With r2SCAN+rVV10, we obtain for Ca3GaAs3 [P63/m] a hole mass (in the ab plane) of 1.2 m_e and a hole mass (along c) of 0.67 m_e.
With r2SCAN+rVV10, we obtain for C9H15NO [P21] a hole mass (along b) of 3.9 m_e and a hole mass (at 10° from the normal to the bc plane) of 34 m_e.
With DFT (r2SCAN), we obtain for Na3Dy2(BO3)3 [Amm2] a hole mass (along a) of 1.7 m_e, a hole mass (along c) of 2.6 m_e and a hole mass (along b) of 6.5 m_e.
Calculations on Mg2Al3CrS8 [R-3m] with DFT (r2SCAN) yield a hole mass (in the ab plane) of 1.5 m_e and a hole mass (along c) of 1.8 m_e.
Calculations on BiIn2RuO8 [Cmmm] with DFT (r2SCAN) yield a hole mass (along a) of 3.9 m_e, a hole mass (along b) of 5.6 m_e and a hole mass (along c) of 31 m_e.
Calculations on paraelectric BaAl2O4 with DFT (r2SCAN) yield a hole mass (in the ab plane) of 19 m_e and a hole mass (along c) of 1.6 m_e.
With DFT (r2SCAN), we obtain for MnPaPu2O8 [P-1] a hole mass (at 15° from [01−1]) of 2.5 m_e, a hole mass (at 17° from [011]) of 5.1 m_e and a hole mass (at 5° from a) of 8.7 m_e.
With r2SCAN+rVV10, we obtain for RuBr3Cl [Cmcm] a hole mass (along c) of 1.5 m_e, a hole mass (along a) of 11 m_e and a hole mass (along b) of 19 m_e.
With r2SCAN+rVV10, we obtain for SrCaCe2As4 [P2/m] a hole mass (along b) of 1.3 m_e, a hole mass (at 9° from c) of 1.3 m_e and a hole mass (at 9° from the normal to the bc plane) of 1.5 m_e.
Calculations on Ge2IBr3 [C2/m] with r2SCAN+rVV10 yield a hole mass (along b) of 1.4 m_e, a hole mass (at 16° from the normal to the ab plane) of 1.7 m_e and a hole mass (at 16° from a) of 2.2 m_e.
Calculations on VP2O4Cl7 [P-1] with r2SCAN+rVV10 yield a hole mass (at 17° from [101]) of 17 m_e and a hole mass (at 19° from [011]) of 30 m_e.
Calculations on K3InCl4 [Cmmm] with r2SCAN+rVV10 yield a hole mass (along b) of 6.0 m_e, a hole mass (along c) of 6.7 m_e and a hole mass (along a) of 8.4 m_e.
Calculations on LiHP2O6 [C2/c] with DFT (r2SCAN) yield a hole mass (at 10° from a) of 4.0 m_e, a hole mass (at 10° from the normal to the ab plane) of 9.3 m_e and a hole mass (along b) of 12 m_e.
With r2SCAN+U+rVV10, we obtain for KTl3V2Cl9 [C2/m] a hole mass (at 15° from [101]) of 6.8 m_e, a hole mass (along b) of 19 m_e and a hole mass (at 24° from c) of 21 m_e.
With DFT (r2SCAN), we obtain for Rb3DyTm2O6 [C2/m] a hole mass (along a) of 1.9 m_e, a hole mass (along b) of 2.0 m_e and a hole mass (normal to the ab plane) of 3.4 m_e.
With r2SCAN+rVV10, we obtain for AmBrCl [Pnma] a hole mass (along b) of 24 m_e and a hole mass (along c) of 43 m_e.
Calculations on PdS6Br2 [P-1] with r2SCAN+rVV10 yield a hole mass (at 26° from [1−11]) of 0.87 m_e, a hole mass (at 12° from [11−1]) of 1.9 m_e and a hole mass (at 15° from [011]) of 2.7 m_e.
Calculations on Cs2BaCu2H6 [C2/m] with DFT (r2SCAN) yield a hole mass (along b) of 1.2 m_e, a hole mass (at 18° from the normal to the ab plane) of 6.1 m_e and a hole mass (at 18° from a) of 8.5 m_e.
Calculations on Rb5NpO6 [C2/m] with DFT (r2SCAN) yield a hole mass (at 2° from [101]) of 3.3 m_e, a hole mass (along b) of 4.3 m_e and a hole mass (at 4° from [10−1]) of 6.9 m_e.
Calculations on NdHoGeCl2 [P3m1] with r2SCAN+rVV10 yield a hole mass (in the ab plane) of 0.70 m_e and a hole mass (along c) of 12 m_e.
With r2SCAN+rVV10, we obtain for BaSr2MgSe4 [Cmcm] a hole mass (along c) of 0.54 m_e, a hole mass (along a) of 2.0 m_e and a hole mass (along b) of 2.2 m_e.
Calculations on SrPtPuO6 [P-31c] with DFT (r2SCAN) yield a hole mass (in the ab plane) of 11 m_e and a hole mass (along c) of 17 m_e.
Calculations on Rb4Au2O [I4/mmm] with DFT (r2SCAN) yield a hole mass (in the ab plane) of 1.0 m_e.
With r2SCAN+rVV10, we obtain for Ba6TeSe5 [C2/m] a hole mass (at 9° from [10−1]) of 0.81 m_e, a hole mass (along b) of 0.87 m_e and a hole mass (at 9° from [101]) of 0.88 m_e.
Calculations on Ba4Bi3SbO12 [C2/m] with DFT (r2SCAN) yield a hole mass (at 3° from [10−1]) of 3.4 m_e and a hole mass (across that direction) of 0.55 m_e.
Calculations on CaNbO3 [P-1] with DFT (r2SCAN) yield a hole mass (at 10° from a) of 1.5 m_e, a hole mass (at 10° from [01−1]) of 2.3 m_e and a hole mass (at 4° from [1−1−1]) of 26 m_e.
Calculations on Ca2MoO5 [C2] with DFT (r2SCAN) yield a hole mass (at 7° from c) of 1.2 m_e, a hole mass (at 7° from the normal to the bc plane) of 5.3 m_e and a hole mass (along b) of 18 m_e.
With DFT (r2SCAN), we obtain for SrAu2O4 [I41/a] a hole mass (in the ab plane) of 5.6 m_e and a hole mass (along c) of 5.1 m_e.
With r2SCAN+rVV10, we obtain for C8H8B2F4 [P21/c] a hole mass (at 20° from [101]) of 2.9 m_e and a hole mass (along b) of 3.9 m_e.
Calculations on RbKF3 [Imma] with DFT (r2SCAN) yield a hole mass (along b) of 1.1 m_e.
Calculations on RbKAu4As2 [I-4] with r2SCAN+rVV10 yield a hole mass (in the ab plane) of 0.22 m_e and a hole mass (along c) of 1.1 m_e.
With r2SCAN+rVV10, we obtain for RbHgCl2F [P21/m] a hole mass (along b) of 2.0 m_e, a hole mass (along c) of 4.2 m_e and a hole mass (normal to the bc plane) of 40 m_e.